Calculated properties

Q: What does PBEsol give for NdMg5Pt3 in Amm2?
A: The ΔEf is -0.70 eV atom⁻¹.

Task: estimate the r²SCAN+rVV10 result for potassium tetrachloropalladate(II) in P4/mmm, tetragonal.
Answer: ΔEf -1.66 eV atom⁻¹
In the lab, K2PdCl4 (P4/mmm) shows a formation enthalpy of -1095 kJ/mol, or -1.621 eV/atom (298 K).

Q: What does PBE give for the calcium lanthanum aluminum boride Ca2LaAl4B12 in P4/mmm, tetragonal?
A: The ΔEf is -0.36 eV atom⁻¹.

Q: What does PBE give for the ytterbium magnesium antimonide YbMg2Sb2 in P-3m1, trigonal?
A: The ΔEf is -0.68 eV atom⁻¹.

Q: What does r2SCAN give for Sr2N2(CN2) in C2/m, monoclinic (spin-unpolarized)?
A: The ΔEf is -0.74 eV atom⁻¹.

Task: estimate the r2SCAN result for intermetallic Th3Ir2ZnGa3 in P-62m, hexagonal (spin-unpolarized).
Answer: ΔEf -0.80 eV atom⁻¹

Q: What does r2SCAN give for CaGeF6 in P42/mcm?
A: The ΔEf is -3.27 eV atom⁻¹.

Q: What does r²SCAN+rVV10 give for PaSbTe in P4/nmm, tetragonal?
A: The ΔEf is -0.87 eV atom⁻¹.

Q: What does r2SCAN give for ZrOSe in P213, cubic?
A: The ΔEf is -2.63 eV atom⁻¹.

Q: What does r²SCAN+U+rVV10 give for FeOF in Pmn21?
A: The ΔEf is -2.12 eV atom⁻¹.

Task: estimate the r2SCAN result for potassium tetrachloroborate in I-42m, tetragonal.
Answer: ΔEf -1.54 eV atom⁻¹

Task: estimate the r²SCAN+rVV10 result for KYO2 in R-3m.
Answer: ΔEf -3.07 eV atom⁻¹

Q: What does r2SCAN give for the protactinium manganese phosphide PaMn2P2 in Pnma, orthorhombic?
A: The ΔEf is -0.81 eV atom⁻¹.

Q: What does PBE give for intermetallic GdPtZn in Pnma, orthorhombic?
A: The ΔEf is -0.94 eV atom⁻¹.

Task: estimate the PBE result for LiB2H7 in C2.
Answer: ΔEf -0.19 eV atom⁻¹

Task: estimate the r²SCAN+rVV10 result for the lutetium yttrium chloride LuYCl6 in R3, rhombohedral.
Answer: ΔEf -2.65 eV atom⁻¹

Q: What does r²SCAN+rVV10 give for ZnBeGe2N4 in I-4, tetragonal?
A: The ΔEf is -0.57 eV atom⁻¹.

Task: estimate the r2SCAN result for stannite copper cadmium tin selenide.
Answer: ΔEf -0.45 eV atom⁻¹

Q: What does r2SCAN give for NaB2F7 in C2?
A: The ΔEf is -3.10 eV atom⁻¹.

Task: estimate the r2SCAN result for gadolinium cuprate in P21/c, monoclinic.
Answer: ΔEf -2.73 eV atom⁻¹

Q: What does PBE give for ZrBrCl in Pnma, orthorhombic?
A: The ΔEf is -1.50 eV atom⁻¹.

Q: What does r²SCAN+U give for the copper nickel manganese oxide CuNiMnO4 in Imma, orthorhombic?
A: The ΔEf is -1.37 eV atom⁻¹.

Task: estimate the r2SCAN result for Rb2FeVF6 in I4/mmm.
Answer: ΔEf -2.89 eV atom⁻¹

Task: estimate the r²SCAN+rVV10 result for the thallium niobium selenide TlNbSe3 in P63mc, hexagonal.
Answer: ΔEf -0.69 eV atom⁻¹